Crystal & System & Method & Remark & Gibbs energy barrier at 25 °C (largest rise from the reactants or any minimum reached first) [kJ/mol] & Log10 of the Eyring rate per bond in s⁻¹ (25 °C, in pure water) \\
\hline
aqueous PO(OH)₂-OPO(OH)₂ + H2O reaction (P–O cleavage, cluster model of phosphosilicate glass) & 3 further explicit waters, in pure water, direct path with no adduct & DLPNO-CCSD(T)/CBS//B3LYP-D4 plus ωB97M-V/SMD solvation & this method missed its lab check & 107.6 & -6.1 \\